| crystal | case | functional | min. H-Ru interatomic distance, d_min [Å] | net Bader charge of the H solute atom [e] | expansion normal to the boundary relative to the clean boundary [Å] |
|---|---|---|---|---|---|
| H-doped Σ7 (0001) twist grain boundary of hcp Ru | interstitial, 2.26 solute atoms per nm² | DFT-r2SCAN | 2.00 | -0.24 | 0.03 |